First-principles data

At the r2SCAN meta-GGA level, tetragonal scheelite bismuth vanadate in #88 shows an enthalpy of formation of -2.15 eV per atom. According to MACE-MPA-0 (machine-learned potential), Be2SnGeBi4 in #82 has an enthalpy of formation of 0.23 eV per atom. At the DFT (PBEsol) level, YScGa2N4 in #119 shows an enthalpy of formation of -0.98 eV per atom. At the OFR2 level, manganese diboride (MnB2) in #166 (remark: doubtful: it includes the strain energy of another functional's geometry) shows an enthalpy of formation of -0.30 eV per atom. When MnB2 (P6/mmm) is measured, the formation enthalpy is -94.14 kJ/mol, or -0.3252 eV/atom (298 K). According to RPA@r²SCAN, IrSnS4 in P2/m has an enthalpy of formation of -0.50 eV per atom. At the MACE-MPA-0 (machine-learned potential) level, Au8In2Bi in #2 (remark: doubtful) shows an enthalpy of formation of -0.07 eV per atom. At the DFT-LDA level, Cs2TlRhCl6 in #225 shows an enthalpy of formation of -1.49 eV per atom. At the r2SCAN meta-GGA level, CsSbH in #12 shows an enthalpy of formation of -0.34 eV per atom. According to MACE-MPA-0+D3(BJ) (machine-learned potential), CdMnSe2 in #8 has an enthalpy of formation of -0.51 eV per atom. At the DFT (PBEsol) level, Sr2AgGa in R3m shows an enthalpy of formation of -0.30 eV per atom. At the PET-OMat-S (machine-learned potential) level, Sc2NiAl4Ge2 in #139 shows an enthalpy of formation of -0.57 eV per atom. According to LAK, Mg2Hg2STe3 in #156 (remark: doubtful: it includes the strain energy of another functional's geometry) has an enthalpy of formation of -0.51 eV per atom. At the HSE06 hybrid DFT level, TaSiAs in #151 shows an enthalpy of formation of -0.30 eV per atom. According to DFT-LDA, wurtzstannite Cu2MnGeSe4 (remark: doubtful: it includes the strain energy of another functional's geometry) has an enthalpy of formation of -0.05 eV per atom. According to r2SCAN meta-GGA, Mo2TiSi2C5 in #156 has an enthalpy of formation of 0.11 eV per atom. According to DFT (PBEsol), Cu4Ag3Sn3 in #156 has an enthalpy of formation of 0.12 eV per atom. According to r²SCAN+rVV10, Ti3V2 in #166 (remark: doubtful: it includes the strain energy of another functional's geometry) has an enthalpy of formation of 0.09 eV per atom. At the MACE-MPA-0+D3(BJ) (machine-learned potential) level, SrScAgTe3 in #11 (remark: doubtful: it relaxed to a cell whose proportions differ from the given one's by over 8%) shows an enthalpy of formation of -1.15 eV per atom. According to DFT (PBEsol), Ni2OCl2 in #141 has an enthalpy of formation of -0.66 eV per atom. At the r2SCAN meta-GGA level, NaScTe2 in #166 shows an enthalpy of formation of -1.43 eV per atom. According to SevenNet-0 (machine-learned potential), Li2CdSnS4 in #121 has an enthalpy of formation of -0.87 eV per atom. At the PBEsol+D3 level, Na2LiCa6N3Te3 in C2/m (remark: doubtful: it includes the strain energy of another functional's geometry) shows an enthalpy of formation of -1.29 eV per atom. According to MACE-MPA-0 (machine-learned potential), CrPd5Te in #123 has an enthalpy of formation of -0.15 eV per atom. At the HSE06 hybrid DFT level, Cu2In4AsPSe4 in #21 (remark: doubtful: it includes the strain energy of another functional's geometry) shows an enthalpy of formation of -0.51 eV per atom.